First-principles data

orthorhombic MoCrRhIr (#47) by r2SCAN => net magnetization 0.33 T, spin polarisation at the Fermi level -39 %
orthorhombic Rb6Si10O23 (#38) by HSE06 => calculated Eg (direct) 6.17 eV, bandgap calculated with spin–orbit coupling (SOC) 6.08 eV
orthorhombic YbNiB4 (#55) by r2SCAN => Yb 5d contribution to N(EF) in states per eV per Yb atom 0.15, Yb 4f contribution to N(EF) in states per eV per Yb atom 0.91, Ni 3d contribution to N(EF) in states per eV per Ni atom 0.43, B 2p contribution to N(EF) in states per eV per B atom 0.12
C18H16O5S (P-1) by r²SCAN+rVV10 => electron density-of-states effective mass 5.7 m0, conduction band effective density of states Nc at 300 K 3.4e+20 cm^-3, energy separation between the two lowest conduction bands 0.01 eV, mh* 8.3 m0, valence-band density-of-states effective mass 8.0 m0, effective density of states in the valence band at 300 K 5.6e+20 cm^-3